{"compound": "amorphous InGaZnO4 of low density (4.75 g/cm³)", "system": "O atom (bonded to 2 In and 1 Zn; 3.81 Å from the defect) at an O vacancy holding two H (charge +2; as one H on metal and a hydroxyl; the missing O was bonded to 2 In, 1 Ga and 1 Zn; nearest metals Ga at 1.9 Å, In at 2.2 Å, In at 2.6 Å, Zn at 2.6 Å and Zn at 3.5 Å)", "method": "DFT (r2SCAN)", "remark": "not checked against measurements; a learned potential made the glass; without the cell's charged background, about 0.2 eV higher per unit of positive charge; with the core hole its sign may differ", "initial-state contribution to the O 1s binding energy shift from the average over O atoms in the defect-free film [eV]": 0.15, "change in the atom's initial-state O 1s binding energy on introducing the defect [eV]": 0.29}